Computed values

Calculations on a Si atom (bonded to 4 Si at 2.35 to 2.36 Å; 3.0 Å from the defect's centre; 6.5 Å into the Si from the interface) at interstitial H (charge +1; 7.6 Å into the Si from the interface) in a stack of SiO$_2$ on (110)-oriented Si with PBEsol ΔSCF on HSE06 geometries (remark: atoms' shifts narrowly missed their lab check; one small model of the interface; the frozen core made Si's shifts 12% too large in test molecules) yield a Si 2p binding energy shift with respect to the average in the interior of defect-free silicon of 0.36 eV, an initial-state contribution to the Si 2p core-level shift relative to the mean line position inside the defect-free Si of 0.36 eV and a Si 2p final-state shift, referenced to the mean peak position in the interior of the pristine Si of 0.00 eV.

With r²SCAN ΔSCF, we obtain for the (v$_{Si}$–Ge$_{Si}$) defect complex in diamond cubic Si (Fd$\bar{3}$m) (charge 0, atom: Si with 4 Si at 2.36 to 3.02 Å, 2.1 Å from the defect) (remark: such values missed their lab check; the ground state's spin is unsure; one k-point can split like atoms by about 0.3 eV; the frozen core may make Si's shifts 10 to 20% too large; less sure, as charge may have moved towards the hole) a Si 2p core-level binding energy shift from the defect-free crystal of 0.06 eV and a screening contribution to the Si 2p binding-energy shift with respect to the pristine crystal of -0.47 eV.